1. C [Fd$\bar{3}$m, cubic], complex of a substitutional Be atom and a substitutional Be atom (BeC–BeC), charge +1, spin 1/2, about Cs symmetry, nucleus: C with 4 C at 1.51 to 1.56 Å, 1.51 Å from the atom with the most spin: PBEsol on HSE06 geometries A$_{iso}$(¹³C) -7.28 MHz, ¹³C anisotropic hyperfine parameter b (A∥ = a + 2b) 1.33 MHz, integrated spin magnetization in the atom's Voronoi volume 0.005 electrons